PBEsol run on CaSn2O4 (Imma), Ge substituting for Sn (6-fold site), 1 in 8 finished: ΔE_sub = 0.03 eV
LDA run on Ge3Si7C2 (Cm), C-site S (SC) (next to 2 Ge and 2 Si), 1 of 6 replaced (remark: doubtful: it includes the strain energy of another functional's geometry) finished: ΔE_sub = -0.83 eV
HSE06 run on Ti4NbNi3Ge4 (Pm), Au substituting for Ni (3-fold site), 1 in 6 finished: ΔE_sub = 0.65 eV
MACE-MPA-0 (machine-learned potential) run on PdIn (Pm-3m), Mo substituting for In, 1 in 16 finished: ΔE_sub = 2.35 eV
SevenNet-l3i5 (machine-learned potential) run on K2S2O5 (P2_1/m), O-site N (NO) (site 1 of 3), 1 of 20 replaced finished: ΔE_sub = 3.86 eV
PET-MAD-S 1.6 (machine-learned potential) run on La2Cu2O5 (Pbam), Na substituting for La, 1 in 8 finished: ΔE_sub = 5.42 eV
PBEsol+D3(BJ) run on Ag2BiO3 (Pnn2), Ag-site Hg (HgAg) (3-fold site), 1 of 8 replaced (remark: doubtful: it includes the strain energy of another functional's geometry) finished: ΔE_sub = -0.02 eV
PET-OMat-S (machine-learned potential) run on AuAg2 (I4/mmm), Ag-site Pt (PtAg), 1 of 18 replaced finished: ΔE_sub = 0.05 eV
HSE06 run on Hf4O (C2/c), Hf-site W (WHf) (14-fold site), 1 of 24 replaced finished: ΔE_sub = 2.26 eV
vdW-DF2 run on SnGe3SeTe3 (Cm), Ge-site Al (AlGe) (site 3 of 3), 1 of 18 replaced (remark: doubtful: it includes the strain energy of another functional's geometry) finished: ΔE_sub = 0.14 eV
r²SCAN+rVV10 run on Zr2PdNi3In2 (P-4m2), Zr-site Hf (HfZr), 1 of 8 replaced finished: ΔE_sub = 0.04 eV
r²SCAN run on TaWMo2Se8 (Cm), Mo-site Bi (BiMo) (site 1 of 2), 1 of 4 replaced (remark: doubtful: it includes the strain energy of another functional's geometry) finished: ΔE_sub = 4.82 eV